Computed values

Task: estimate the r²SCAN+rVV10 result for monoclinic InSbTe$_{3}$ [P2$_{1}$/m].
Answer: elastic shear modulus 14 GPa and Young modulus 37 GPa

Q: What does r²SCAN+rVV10 give for rhombohedral Sb$_{4}$Te$_{3}$ [R-3m]?
A: The elastic shear modulus is 22 GPa and the Young modulus is 54 GPa.

Task: estimate the r²SCAN+rVV10 result for monoclinic Ga$_{3}$AsTeSe$_{2}$ [Cm].
Answer: elastic shear modulus 28 GPa and Young modulus 69 GPa

Task: estimate the DFT (r2SCAN) result for orthorhombic Mn$_{5}$GeSi$_{2}$ [Cmcm].
Answer: elastic shear modulus 81 GPa and Young modulus 204 GPa